Simulation summary

- InGaAlP3 in C2221, on the lattice of InGaAlAs3: GW (G0W0@r2SCAN) theoretical E$_{gap}$ 1.8 eV
- Cd2Ge in Fm-3m: MS0 DOS near E$_F$ (about ±0.2 eV) 0.234 states/eV per atom, average electron speed at the Fermi level 9.978 10⁵ m/s
- Al$_4$Ta$_2$Ti in I4/mmm, tetragonal: rev-vdW-DF2 volume per atom 17 Å^3/atom
- Zn$_3$Mg$_2$S$_2$Te$_3$ in R3m, rhombohedral: r2SCAN theoretical E$_{gap}$ 1.1 eV
- Ag$_2$GeSeTe$_2$ in Cmc2$_1$, orthorhombic: r2SCANh (remark: doubtful) theoretical E$_{gap}$ 0.6 eV
- SnSb$_3$ in Pmm2, orthorhombic: PET-MAD-S 1.6 (machine-learned potential) volume per atom 31 Å^3/atom
- GaNb$_3$C$_2$ in P6$_3$/mmc, hexagonal: vdW-DF-cx DOS near E$_F$ (about ±0.4 eV) 0.313 states/eV per atom
- alpha-MgH$_2$ in P4$_2$/mnm, tetragonal, at 1.5 GPa: r2SCAN C$_{33}$ 152.2 GPa, C$_{44}$ 43.08 GPa, Poisson's ratio (Voigt–Reuss–Hill average) 0.228, v$_L$ (polycrystal) 8.641 km/s, transverse acoustic velocity v$_T$ in polycrystalline form 5.132 km/s, θ$_D$ from the mean sound velocity 793.4 K
- Ga$_3$Tl$_2$P$_3$S$_3$ in Pm, monoclinic: optB88-vdW theoretical lowest direct bandgap 0.244 eV
- NiGe in P4/nmm, tetragonal: PBEsol DOS near E$_F$ (about ±0.2 eV) 0.318 states/eV per atom, average electron speed at the Fermi level 6.070 10⁵ m/s, direction-averaged ω$_p$ 5.486 eV, ħω_p,ab 5.372 eV, free-carrier plasma energy in the c direction 5.707 eV, direction-averaged ρλ 12.39 10⁻¹⁶ Ω m²
- Mo4ZrN4 in I4/m: LDA DOS near E$_F$ (about ±0.2 eV) 0.478 states/eV per atom
- Ti in P6/mmm, +1.5% uniaxial strain along [0001], other dimensions held: LDA DOS near E$_F$ (about ±0.2 eV) 1.054 states/eV per atom, average electron speed at the Fermi level 2.285 10⁵ m/s, strain energy 2.780 meV atom⁻¹, axial stress under uniaxial loading (tensile positive) 3.797 GPa